crystal  symmetry  theory  result
Pd<sub>2</sub>NiCa<sub>2</sub>  Cmce, #64  isotropic Eliashberg theory in r2SCAN  superconducting temperature by isotropic Eliashberg theory in r2SCAN 0.0 K
(010)-oriented Ag<sub>2</sub>Mg<sub>2</sub>Li surface  Cmcm, #63  r2SCAN meta-GGA  surface energy 0.81 J/m2
Sc5SiSe4  I4/m  phonons alone in r2SCAN, at 300 K  mean free path of electrons at 300 K in r2SCAN, with any correction for spin-orbit coupling 6.0 nm; phonon-limited resistivity at 300 K 27.72 μΩ cm
SnGa<sub>4</sub>Sb<sub>2</sub>Se  I-42m, #121  strained cells' stresses (r2SCAN+rVV10)  longitudinal modulus, as AMSET was given it 95 GPa
CuHg2BSe4  I-42m  r2SCAN+rVV10  density 7.36 g/cm³; energy above competing phases 78 meV/atom; cohesive energy 3.00 eV/atom
CrSc<sub>3</sub>Mg<sub>2</sub>S<sub>8</sub>  R-3m, #166  r2SCAN meta-GGA  free path beyond which half of the heat is carried at 300 K by the Boltzmann equation in r2SCAN 135.5 nm; share of the heat-carrying phonons' scattering that is by four-phonon collisions at 300 K by the Boltzmann equation in r2SCAN 5.9 %; rise in the lattice thermal conductivity in r2SCAN at 300 K with one isotope of each element 0.69 %
(107)-oriented Sn<sub>4</sub>Au<sub>4</sub>Ba<sub>3</sub> surface  Immm, #71  r2SCAN meta-GGA  surface energy 0.60 J/m2
Bi2SeS2  Pnma  an independent-particle absorption spectrum (r2SCAN, shifted to HSE06's gap)  calculated height of the onset of absorption above the band gap 0.20 eV; birefringence at 589 nm 0.802; refractive index at 589 nm 4.07